First-principles data

SmAg2Ge2 (I4/mmm), -1% biaxial strain in the (001) plane; r²SCAN; magnetization M 1.13 μB/atom
Fe3Pt (Pm-3n, cubic), spins up-up-down; PBEsol+SOC; magnetization M 0.82 μB/atom; vs observed: Fe3Pt (Cu3Au type, Pm-3m): saturation moment per atom 2.24 μB (0 K, ordered state)
Mn2PdAuSb2 (P-4m2, tetragonal); LDA; magnetization M 1.47 μB/atom
Nb2Fe3Co (P63/mmc); N12; magnetization M 0.38 μB/atom
Fe4CoIn2 (R-3m, rhombohedral), +1.5% uniaxial strain along [0001]; LDA; magnetization M 1.42 μB/atom
CoPtAl2 (P2_1, monoclinic), +0.75% uniaxial strain along [100]; GGA-PBEsol; magnetization M 0.16 μB/atom
Fe6CoNi (P-6m2, hexagonal); GGA-PBEsol; magnetization M 0.11 μB/atom
MnAg3Se4 (I-42m, tetragonal), spins ferromagnetic; HSE; magnetization M 0.25 μB/atom
Ni7Pd2 (P-62m); HSE (remark: doubtful: the cell isn't fully relaxed); magnetization M 0.77 μB/atom
FeCoGa (I4mm, tetragonal); r²SCAN; magnetization M 1.44 μB/atom
LiBa2Fe2N3 (C2/c, monoclinic); LDA; magnetization M 0.00 μB/atom
Co4Ni3Ga (I4/mmm, tetragonal), on the lattice of Pt4Ni3Ga; GGA-PBEsol; magnetization M 1.03 μB/atom
layered LiCrO2 (R-3m, rhombohedral), spins ferromagnetic; GGA-PBEsol; magnetization M 0.75 μB/atom
TiFe2Zn (P4/mmm), on the lattice of TiFe2Cd; r²SCAN (remark: doubtful); magnetization M 0.97 μB/atom
Fe7Ni5 (Pmm2); HSE; magnetization M 2.03 μB/atom
Ba3Ta2CrO9 (P-3m1), +2% uniaxial strain along [0001]; MN12-SX; magnetization M 0.13 μB/atom
AgFeO2 (P6_3/mmc, hexagonal), spins up-up-down-down; GGA-PBEsol; magnetization M 0.00 μB/atom
Ca2RuO4 (Cmce, orthorhombic), at 8 GPa; GGA-PBEsol; magnetization M 0.14 μB/atom
TbMnSb2 (P4/nmm, tetragonal), -1.2% biaxial strain in the (001) plane; GGA-PBEsol; magnetization M 1.45 μB/atom
VZnCd2Pb3 (C2/m, monoclinic), on the lattice of VZnCd2Ga3; GGA-PBEsol; magnetization M 0.17 μB/atom
C5H10N2NiO8 (P-1, triclinic), at 4 GPa; r2SCAN+rVV10; magnetization M 0.08 μB/atom
VMnAl2 (P4/mmm, tetragonal), -1.5% biaxial strain in the (001) plane; GGA-PBEsol; magnetization M 0.64 μB/atom
rosiaite-type NiSb2O6 (P-31m, trigonal), at 6 GPa; HSE; magnetization M 0.22 μB/atom
ScMn2Zn4 (I4/mmm, tetragonal); r2SCAN+rVV10 (remark: not the ground state); magnetization M 1.00 μB/atom